Computed values

HSE06@PBE predicts that ordered Ga0.5Al0.5N [R-3m] (+0.8% uniaxial strain along [0001]) has a computed direct gap Eg,dir of 4.155 eV.